Simulation summary

Task: estimate the DFT (r2SCAN) result for alpha-cobalt (space group P6₃/mmc, no. 194) (under +4.5% shear between [1-100] and [0001]) (remark: doubtful: the cells may differ in a second way, such as a distortion that only some of them made, so their differences needn't come from the stated change; without LO-TO splitting).
Answer: top zone-centre optical mode 279 cm⁻¹

Task: estimate the DFT (r2SCAN) result for CsLi₂AsBr₆ (space group R-3, no. 148).
Answer: softest optical mode frequency at q = 0 (negative if unstable) 32.23 cm⁻¹, one-third of the trace of the high-frequency dielectric tensor 3.257, n_avg (long-wavelength limit, mean over directions) 1.805 and double refraction (ne − no) -0.216

Q: What does DFT-PBEsol give for Al₈N₅P₃ (space group P3m1, no. 156)?
A: The E_f is -0.85 eV per atom.

Task: estimate the MS2 result for Ti₃Si (space group I4/mmm, no. 139).
Answer: D(E) averaged from about 0.2 eV below to about 0.2 eV above EF 0.831 states/eV per atom and ⟨vF⟩ 2.759 10⁵ m/s

Task: estimate the DFT-PBEsol result for zinc metatitanate (ZnTiO₃) (space group Cmc2₁, no. 36).
Answer: isotropic shear modulus μ (Hill approximation) 63.57 GPa, Hill Young's modulus EH 168.4 GPa, ΔE relative to R-3 58.62 meV atom⁻¹, isotropic Poisson ratio (VRH) 0.325 and longitudinal sound speed in the polycrystalline material 6.921 km s⁻¹

Task: estimate the MS-PBEl result for BaAg₂Sn (space group R-3m, no. 166).
Answer: calculated Eg 0.00 eV

Q: What does PET-MAD-S 1.6 (machine-learned potential) give for BaMgPd₂Zn (space group I-4m2, no. 119)?
A: The isotropic shear modulus μ (Hill approximation) is 20.17 GPa, the Hill Young's modulus EH is 54.32 GPa, the elastic stiffness c11 is 81.84 GPa, the elastic stiffness c12 is 36.88 GPa, the elastic stiffness c13 is 53.18 GPa and the elastic stiffness c33 is 87.88 GPa.

Task: estimate the EAM (force field) result for CoWMo₆ (space group C2/m, no. 12) (remark: not the ground state; doubtful: the cell and its end members may not have kept one structure).
Answer: ΔH_mix relative to WMo₃ (Immm) and CoMo₃ (Immm) 16.45 meV atom⁻¹